Calculated properties

| formula | space group | case | theory | remark | result |
|---|---|---|---|---|---|
| TaI5* on Al3Ta(110) (Al-terminated) with 17.2 H per nm² pre-adsorbed | - | 1.4 nm² surface supercell | rev-vdW-DF2 | the surface itself rearranges; it may split as it lands; the search may have missed a lower arrangement of the layer; may include a further rebuilding of the surface | adsorbate net charge from Bader charge analysis -0.35 e; ΔΦ_ads 0.24 eV; harmonic ν_max of the adsorbate 198 cm^-1 |
| amorphous mixed oxide of indium, gallium and zinc in the atomic proportions 3:1:1 | - | In atom (with a share of the trapped electrons; neighbours O at 2.07, 2.24, 2.25 and 2.36 Å; nearest metal Zn at 2.56 Å; 3.49 Å from the defect) at interstitial H (charge -1; as a hydroxyl; nearest metals Zn at 2.6 Å, In at 2.9 Å, In at 2.9 Å, Ga at 3.0 Å and In at 3.1 Å) | r2SCAN meta-GGA | not checked against measurements; a learned potential made the glass; it may ionize in a larger cell; metals trap two of the electrons, and in HSE06 such forms are almost never as stable as charge +1; without the cell's charged background, about 0.2 eV higher per unit of positive charge; with the core hole its sign may differ | initial-state In 1s core-level binding energy shift relative to the In average in the defect-free film 0.06 eV; In 1s binding energy shift in the initial-state approximation, relative to the same atom without the defect -0.08 eV |
| OZn | - | rhodium on the zinc site (Rh_Zn), charge +1, spin 1, about C3v symmetry, nucleus: Rh with 5 O at 2.04 to 2.08 Å, part of the defect and with the most spin | r2SCAN on HSE06 geometries | transition-metal guests' couplings missed their lab check; the orbital term is left out, and may be large | isotropic ¹⁰³Rh hyperfine coupling a 59.6 MHz; anisotropic ¹⁰³Rh hyperfine constant b (A∥ = a + 2b) 22.4 MHz |
| polar orthorhombic Hf0.5Zr0.5O2(111) thin film (space group Pca2_1) with platinum (111) top and bottom electrodes shorted together | - | 6 cation planes thick, ordered alloy, fcc Pt strained to fit the film, abrupt single-domain model, polarization counted from cubic fluorite, with 1/2 H added for each outermost cation at its top interface, at the bottom electrode | TASK on r2SCAN+rVV10 geometries | the same calculation in r2SCAN+rVV10 missed its lab check; an electrode reconstructed; includes any change in the interface's bonding | n-type SBH difference between polarization states (away from minus toward the electrode) 0.09 eV |
| hydroxylated anatase TiO2(001) at a terminal OH coverage of 4.7 nm⁻² | - | Ti atom (in C8H25N4Ti; bonded to 4 N, and to O of the surface) of reacted Ti(NMe2)4 (turned into C8H25N4Ti (with H from the slab, on O)), 0.78 nm⁻² coverage | HSE06 ΔSCF on r2SCAN+rVV10 geometries | not checked against measurements; the real surface's full reconstruction is left out; other products may be lower; less sure for a transition metal in a compound | core-level Ti 2p3/2 binding-energy shift (relative to Ti bonded to 4 N in gaseous Ti(NMe2)4) 1.24 eV |
| H-transfer step from adsorbed CH2CHCH to the Pt(111) surface, CH2CHCH* → CHCHCH* + H* | - | - | r2SCAN+rVV10//rev-vdW-DF2 | the same calculation in rev-vdW-DF2 missed its lab check | activation energy (Ea) relative to the adsorbed reactant state 0.71 eV |
| elementary step Al(CH3)2Cl* → Al(CH3)Cl* + CH3* over the Al termination of RuAl(100) in the presence of preadsorbed fluorine (13.0 atoms/nm²) | - | 1.07 nm² surface supercell | harmonic transition-state theory on rev-vdW-DF2 | this method missed its lab check on clean surfaces' barriers; the surface itself rearranges; the layer rearranges into a higher form than its reference, and a lower one may exist; an adsorbed state may be short-lived; the barrier may be too high, as the path starts above the reactants' lowest state; may be too fast, as any rise to the separated fragments isn't counted | log10(kf/s⁻¹) at 200 °C 2.7; log10(kf/s⁻¹) at 300 °C 4.3; log10(kf/s⁻¹) at 400 °C 5.4 |
| gaseous Co(acac)(C2H4) | - | name: (acetylacetonato)(ethylene)cobalt | ωB97M-V without VV10//ωB97X-D3(BJ) | not checked against measurements | mean static electronic polarizability volume α′ 18.7 Å³ |
| 2H-WS2 | P63/mmc | Mo on W's site next to interstitial H, 2H polytype, at the measured lattice, charge -1, Cs symmetry, local vibrational mode: the 2nd highest of 4, a bend or wag of H across its bond to S | HSE06 hybrid DFT | - | harmonic frequency ω 870 cm^-1 |
| NHNH on Ir(100) | - | - | r2SCAN+rVV10//rev-vdW-DF2 | the same calculation in rev-vdW-DF2 missed its lab check | adsorption energy E_ads (negative = bound) -3.62 eV; ΔEf [NH3(g)/H2(g) reference] -0.04 eV |
| an O vacancy with added N near the interface of amorphous Al2O3 on bixbyite In2O3(001) | - | 1.2 Å into the amorphous Al2O3 from interface 1 | HSE06 hybrid DFT | one site in one model; a metastable level; includes a wider rearrangement of the stack; this method missed its lab check | +4/+3 ionization level above the VBM of bixbyite In2O3 2.32 eV; +3/+2 ionization level above the VBM of bixbyite In2O3 1.39 eV |
| C interstitial near the Al2O3/4H-SiC(0001) interface | - | d = 3.1 Å into a-Al2O3, interface 1 (4H-SiC Si face, (0001)), 1Al+2O bonded at charge +2, 4Al bonded at charge -4 | HISS | one site in one model; includes a wider rearrangement of the stack; the defect moves or rebonds away from this site; not converged with the cell's size; its depth differs with its charge; the same calculation in HSE06 missed its lab check | effective correlation energy U_eff at charge state -3 1.05 eV |
| HfSSe over SnS2 (S, Hf and Se planes from the bottom up) under AbC AcB-to-AbC BaC sliding | - | stacking listed bottom to top, anions in uppercase, layers strained to a common in-plane lattice constant | HSE06-D3(BJ) on r2SCAN+rVV10 geometries | not checked against measurements | change in the electrostatic potential jump, upper minus lower vacuum -19.6 mV; 2D ferroelectric polarization (half the magnitude of the out-of-plane dipole change per area on switching) 0.087 pC/m |
| clean (10-10) face of InN | - | reaction AlCl3(g) → AlCl2* + Cl* (dissociative adsorption; AlCl2 goes to the N atom and Cl to the In atom) at two bonded surface atoms (bare In and bare N), surface cell area 1.61 nm² | HSE06-D3(BJ)//r2SCAN+rVV10 | not checked against measurements | adsorption energy before reaction (negative if bound) -4.07 eV; reaction energy from separated reactants to product -4.35 eV |
| amorphous mixed oxide of indium, gallium and zinc in the atomic proportions 4:2:3 | - | O vacancy with one H 3.1 Å away (charge 0; as H on metal; the missing O was bonded to 1 In, 1 Ga and 2 Zn; the metals nearest to the vacant site are Zn at 1.9 Å, In at 2.2 Å, In at 2.4 Å, Ga at 2.7 Å and Ga at 3.4 Å) | LAK on r2SCAN geometries | not checked against measurements; a learned potential made the glass; it may ionize in a larger cell; this form is never the stable one in HSE06 | square root of the second central moment of the full EPR spectrum due to In, Ga and H hyperfine interactions 335.5 mT; rms width of the whole ESR spectrum from In, Ga and H hyperfine coupling with the dominant nucleus omitted 25.7 mT; unpaired-spin participation ratio relative to the cell size (about 170 atoms) 0.054 |
| amorphous gallium-zinc oxide (2:1 Ga:Zn) | - | 24 Zn atoms, quenched sample no. 4, free of defects | r2SCAN meta-GGA | not checked against measurements; a learned potential made the glass | initial-state contribution to the zinc 1s binding-energy shift, averaged over the 23 atoms bonded to 4 O and referenced to the average of all zinc atoms -0.01 eV |
| β-N4Si3 | - | vanadium on the silicon site, charge 0, spin 1/2, about Cs symmetry, nucleus: N with 3 Si at 1.73 to 1.74 Å, 4.22 Å from the atom with the most spin, mean of 2 alike | PBEsol on HSE06 geometries | - | isotropic hyperfine parameter A_iso of ¹⁴N 1.05 MHz; dipolar hyperfine coupling T of ¹⁴N (A∥ = A_iso + 2T) 0.13 MHz; ¹⁴N quadrupole coupling constant e²qQ/h -2.17 MHz; Voronoi spin population of the atom 0.002 electrons |
| clean (10-10) facet of AlN | - | ordered monolayer of the amine C4H11N (R-NH2 → RNH2*, R = butyl), coverage 3.24 molecules nm⁻², 1 per surface cell | rev-vdW-DF2 | this kind of calculation missed its lab check; such changes were mostly too negative; protons moved, so the layer isn't quite the equation's product | Φ_coated − Φ_uncoated (step in E_vac at zero band bending) -0.31 eV |
| zinc-blende GeSi | F-43m, #216 | manganese interstitial defect (Mn_i), an ordered alloy, charge 0, spin 3/2, about C3v symmetry, nucleus: Ge with 4 Si at 2.40 to 2.48 Å and 1 Mn at 2.77 Å, 2.77 Å from the atom with the most spin, mean of 3 alike | r2SCAN on HSE06 geometries | the ground state is unsure | Voronoi spin population of the atom -0.001 electrons |
| Si3H8* + Br* → SiH3SiH2SiH2* + HBr* step on C54-structured TiSi2(131) with Si/Ti termination, Miller indices referred to axes a < b < c | - | - | r2SCAN+rVV10//rev-vdW-DF2 | not checked against measurements; a bond is so stretched that an adsorbate may be little more than its pieces | reaction energy E_rxn, non-interacting separate adsorbates 1.19 eV |
| antipolar orthorhombic Pbca ZrO2 with cation fractions of 3.12% germanium and 3.12% titanium | - | cell and ions relaxed to zero stress, single Zr30GeTiO64 SQS cell | r2SCAN+rVV10 | not checked against measurements | total energy relative to the ferroelectric orthorhombic phase (Pca21) 0.5 meV per formula unit |
| reactant complex of the gas-phase protolysis Pt(CH3)2(cod) + HBr → Pt(CH3)(cod)Br + CH4 | - | singlet; cod: 1,5-cyclooctadiene | ωB97X-D3(BJ) | - | scissile Pt–C bond distance 2.06 Å; Mayer bond order of the Pt–C bond broken in the reaction 0.98; scissile H–Br bond distance 1.46 Å; Mayer bond order of the H–Br bond broken in the reaction 0.80; Pt-Br internuclear distance for the bond formed in going from reactants to products 3.61 Å; Mayer bond order (MBO) of the Pt–Br bond created during the reaction 0.12 |
| Si interstitial defect near the interface between SiO2 and the underlying Si3N4 | - | 2.4 Å into the amorphous Si3N4 layer from interface #1, charge-+2 geometry bonded to 2 N + 1 O + 1 Si, charge--2 geometry bonded to 2 N + 1 Si | r2SCAN meta-GGA | one site in one model; includes a wider rearrangement of the stack; the defect moves or rebonds away from this site; the same calculation in HSE06 missed its lab check | E(+1/0) − EV, with EV of amorphous Si3N4 1.04 eV |
| β-ZrF4 (100) surface | - | reaction Zr(acnac)2* + 2 F* → Zr vacancy + ZrF2(acnac)2(g) (acnac = 4-iminopent-2-en-2-olate) at a top Zr atom (originally bonded to 6 F), surface unit cell of 1.54 nm² | rev-vdW-DF2//r2SCAN+rVV10 | not checked against measurements; a state may be metastable; crowded by its periodic images | etch product desorption energy 2.97 eV |
| GaN | - | manganese–beryllium complex (Mn_Ga–Be_i), charge +1, spin 5/2, about Cs symmetry, nucleus: Ga with 4 N at 1.91 to 2.00 Å and 1 Be at 2.61 Å, 3.49 Å from the atom with the most spin, mean of 2 alike | PBEsol on HSE06 geometries | - | ⁶⁹Ga quadrupolar coupling constant CQ 20.8 MHz; Voronoi spin population of the atom 0.009 electrons |
| m-HfO2 | - | titanium–yttrium complex (Ti_Hf–Y_Hf), ground-state structure at each charge state q | r2SCAN meta-GGA | not checked against measurements | charge-state -1 relaxation volume, Fermi level pinned to the valence band edge 3.6 Å³; ΔV_rel (q = -1, EF = EC) 2.8 Å³; change in formation energy per unit tensile biaxial strain in the (001) plane for charge state -1 with the Fermi level at the valence band maximum -41 meV/%; ∂E_form/∂ε for [100] uniaxial loading with free lateral relaxation, tensile strain positive, charge -1, Fermi energy at the VBM -53 meV/% |
| amorphous mixed oxide of indium, gallium and zinc in the atomic proportions 1:1:2 | - | Ga atom (bonded to 4 O and 1 H; to 4 O without the defect; 1.74 Å from the defect) at interstitial H (charge -1; as H on metal; nearest metals Zn at 1.7 Å, Ga at 1.7 Å, Zn at 2.6 Å, Ga at 3.2 Å and In at 3.3 Å) | r2SCAN meta-GGA | such values missed their lab check; a learned potential made the glass; usually not the lowest form at this charge; includes a lasting rearrangement of the glass | quadrupole interaction constant C_Q of the ⁷¹Ga nucleus 21.2 MHz; quadrupolar asymmetry parameter ηQ 0.76 |
| AlMo3 | Pm-3n, #223 | Pt solute, chemical potentials bounded by the elemental phases or spontaneous vacancy formation, competing compounds not considered | RPBE on r2SCAN geometries | the same calculation in r2SCAN missed its lab check; this route is in doubt | activation energy for Mo-vacancy-mediated diffusion at equilibrium under Mo-rich conditions, referenced to the most stable site 5.92 eV; Q (V_Mo mechanism, equilibrium, Al-rich, from the most stable site) 5.01 eV |
| diamond-cubic Ge | Fd-3m | interstitial vanadium (V, which isn't a vacancy), in its lowest form at each charge | r2SCAN meta-GGA | - | lowest eigenvalue of the elastic dipole tensor in charge state +1, with the Fermi level at the VBM (positive for lattice expansion) 4.7 eV; median eigenvalue of Pij for q = +1 and EF = Ev (positive = lattice expansion) 6.0 eV; largest principal elastic dipole component, q = +1, Fermi level referenced to and set at the VBM (positive sign for lattice dilation) 6.0 eV |
| InAlP2 (space group P-4m2) in which C replaces 3.12% of the In atoms (3.4×10²⁰ cm⁻³) | - | ordered alloy, periodic array of neutral dopants, at the undoped r2SCAN lattice, site symmetry m | r2SCAN meta-GGA | not checked against measurements; another form is close in energy, and other methods may prefer it | mean nearest-neighbour distance of carbon 2.177 Å; shortest C nearest-neighbor distance 1.878 Å; longest bond distance from C to its first coordination shell 3.056 Å; C displacement from the substitutional site 0.66 Å; supercell magnetic moment per dopant atom 1 μB; ⟨dNN⟩ of the replaced atom in the pure host 2.538 Å |
| aqueous cleavage of the Si-N bond of Si(OSi(OH)3)(OH)2-NHSiH3 (a cluster model of nitride with silica on it) by H2PO4⁻ | - | with 3 extra explicit water molecules and 1 M etchant, via an associative route | ωB97M-V/SMD//B3LYP-D4 | this method missed its lab check | electronic energy change on forming the reactant complex from the isolated reactants -82.1 kJ mol⁻¹; electronic energy ΔE of the first TS (formation of the silicon-oxygen bond) with the isolated reactants as zero -47.0 kJ mol⁻¹; ΔE_elec of the intermediate (adduct) vs. separated reactants -99.5 kJ mol⁻¹; ΔE(TS2, Si–N cleavage) relative to separated reactants -79.1 kJ mol⁻¹; electronic energy of the exit-channel complex relative to the separated-reactant asymptote -116.1 kJ mol⁻¹ |
| SiO2-covered Si(110) | - | Si atom (bonded to 3 Si at 2.36 to 2.51 Å; 2.1 Å from the defect's centre; 8.9 Å into the Si from the interface) at a Si vacancy (charge 0; 8.6 Å into the Si from the interface) in a stack | PBEsol ΔSCF on HSE06 geometries | atoms' shifts narrowly missed their lab check; one small model of the interface; the frozen core made Si's shifts 12% too large in test molecules | BE(Si 2p) − mean BE(Si 2p inside defect-free Si) 0.04 eV; initial-state contribution to the Si 2p core-level shift relative to the mean line position inside the defect-free Si 0.49 eV; final-state contribution to the Si 2p core-level shift relative to the mean line inside defect-free Si -0.45 eV |